Calculated properties

Calculations on InGa2AlP4 (P-4m2) (+1% biaxial strain in the (001) plane) with revM06 yield a calculated VBM–CBM gap of 3.3 eV.
With WC, we obtain for ScCuOS (P4/nmm, #129) (5 GPa) a calculated VBM–CBM gap of 1.7 eV.
Calculations on rhombohedral Al4C3 (R-3m, #166) (uniaxial [11-20] strain of +3%, laterally clamped) with evGW0@r2SCAN yield a calculated VBM–CBM gap of 1.8 eV. When unstrained Al4C3 (R-3m) is measured, the band gap is 3.0 eV (approximate value).
Calculations on ordered HgSe0.6Te0.4 (R3m, #160) (in the unit cell of Cd5Se3Te2) with HSE06 yield a calculated VBM–CBM gap of 0.0 eV.
With r²SCAN, we obtain for Nb6Cd3Ag (Amm2, #38) a calculated VBM–CBM gap of 0.0 eV.
With HSE06+D3, we obtain for CuC2N3 (Cmcm, #63) ((010) in-plane biaxial strain of +2%) a calculated VBM–CBM gap of 3.9 eV.
With HSE06, we obtain for AgPO3 (C2/m, #12) a calculated VBM–CBM gap of 1.9 eV.
Calculations on CaAuAl4Ge2 (R-3m, #166) with r²SCAN yield a calculated VBM–CBM gap of 0.0 eV.
With HSE06, we obtain for Sc4TiO8 (C2/m, #12) ((010) in-plane biaxial strain of -0.75%) a calculated VBM–CBM gap of 4.5 eV.
With GGA-PBEsol, we obtain for Na3AgBr3I (Cm, #8) a calculated VBM–CBM gap of 2.8 eV.
With HISS+SOC, we obtain for Ca3CdF8 (Pm-3m, #221) a calculated VBM–CBM gap of 8.5 eV.
With HSE03, we obtain for Sr5CaAg4Hg2 (C2/m, #12) a calculated VBM–CBM gap of 0.0 eV.